Computed values

Mo$_2$WS$_6$ [Cm, No. 8], isolated sheet, 1 layer by DFT (PBE) => electron affinity (EA) 4.12 eV